DFT results

With LAK, we obtain for BaZnBiH in P3m1, no. 156 a hole mass (harmonic mean over directions) of 0.083 m_e.
Calculations on Li₄TiSnO₆ in C2/m, no. 12 with DFT-PBEsol yield a hole mass (harmonic mean over directions) of 1.362 m_e and a highest zone-centre vibration of the computed cell of 674.2 cm⁻¹.
Calculations on Ag₄TiTe₄ in I4̄2m, no. 121 with DFT-r2SCAN yield a hole mass (harmonic mean over directions) of 0.798 m_e.
With WC, we obtain for LiTlO₂ in P3m1, no. 156 a hole mass (harmonic mean over directions) of 1.062 m_e.
Calculations on Be₃CdZn₂S₆ in P3m1, no. 156 with DFT-r2SCAN yield a hole mass (harmonic mean over directions) of 0.685 m_e.
Calculations on AuC₂N₃ in Cmcm, no. 63 with DFT (LDA) (remark: doubtful: it relaxed to a cell whose proportions differ from the given one's by over 8%) yield a hole mass (harmonic mean over directions) of 0.509 m_e.
Calculations on AlSi2HS in P3m1 with rev-vdW-DF2 (remark: doubtful) yield a hole mass (harmonic mean over directions) of 0.294 m_e.
With DFT-r2SCAN, we obtain for InCdBiBr₅Cl in P1, no. 1 a hole mass (harmonic mean over directions) of 0.727 m_e, a highest zone-centre vibration of the computed cell of 192.9 cm⁻¹ and an energy of mixing from InCdBiCl6 and InCdBiBr6 in the P312 structure of 0.153 meV/atom.
Calculations on InGaAl₃P₅ in R3m, no. 160 with DFT-PBEsol yield a hole mass (harmonic mean over directions) of 0.327 m_e, a shear modulus (Hill average) of 43.49 GPa, a Young's modulus (Hill average) of 110.8 GPa, an elastic constant C11 of 146.7 GPa and an elastic constant C12 of 52.13 GPa.
With rVV10, we obtain for Ca₄I₅Cl₃ in Cm, no. 8 a hole mass (harmonic mean over directions) of 0.889 m_e, a shear modulus (Hill average) of 7.05 GPa, a Young's modulus (Hill average) of 18.40 GPa, a highest zone-centre vibration of the computed cell of 245.2 cm⁻¹, an energy of mixing from CaI2 and CaCl2 in the R-3m structure of 17.08 meV/atom and a Poisson's ratio (Hill average) of 0.305.
With MS-PBEl, we obtain for Pt₂P₃N in P2₁, no. 4 (remark: doubtful) a hole mass (harmonic mean over directions) of 0.256 m_e.
Calculations on Be2CuInS4 in I-42m with PBEsol+D3 yield a hole mass (harmonic mean over directions) of 0.516 m_e.
Calculations on KNaLiAs in R3m with TASK (remark: doubtful) yield a hole mass (harmonic mean over directions) of 0.791 m_e.
Calculations on GaAl₂NP₂ in Imm2, no. 44 with DFT-r2SCAN yield a hole mass (harmonic mean over directions) of 0.522 m_e.
With DFT-r2SCAN, we obtain for Li3TaSSe3 in R3m (remark: doubtful) a hole mass (harmonic mean over directions) of 1.714 m_e.
With DFT-r2SCAN, we obtain for Cd₂Ga₂O₅ in R3m, no. 160 (remark: doubtful) a hole mass (harmonic mean over directions) of 1.231 m_e.
Calculations on KAlS₂ in R3̄m, no. 166 with DFT (LDA) yield a hole mass (harmonic mean over directions) of 0.725 m_e, a shear modulus (Hill average) of 38.76 GPa, a Young's modulus (Hill average) of 97.00 GPa, an elastic constant C11 of 121.3 GPa and an elastic constant C12 of 43.68 GPa.
With r²SCAN+SOC, we obtain for Li₂BaCaP₂ in P3̄m1, no. 164 a hole mass (harmonic mean over directions) of 0.277 m_e.
Calculations on NaBeAs in P6̄m2, no. 187 with DFT-PBEsol yield a hole mass (harmonic mean over directions) of 0.516 m_e, a shear modulus (Hill average) of 28.84 GPa, a Young's modulus (Hill average) of 71.67 GPa, an elastic constant C11 of 157.0 GPa and an elastic constant C12 of 38.00 GPa.
Calculations on TlInCl2F4 in C2/m with DFT-PBEsol (remark: doubtful) yield a hole mass (harmonic mean over directions) of 1.319 m_e.
Calculations on NaLi2YP2 in P-3m1 with mBJ yield a hole mass (harmonic mean over directions) of 0.394 m_e.
Calculations on CdGe₂Br₆ in C2/m, no. 12 with rVV10 yield a hole mass (harmonic mean over directions) of 1.045 m_e, a shear modulus (Hill average) of 9.44 GPa, a Young's modulus (Hill average) of 24.65 GPa and a Poisson's ratio (Hill average) of 0.306.
With DFT (LDA), we obtain for LaRhH₆ in R3̄m, no. 166 a hole mass (harmonic mean over directions) of 0.384 m_e.
With r²SCAN+rVV10, we obtain for In4AlPAs4 in R3m a hole mass (harmonic mean over directions) of 0.114 m_e.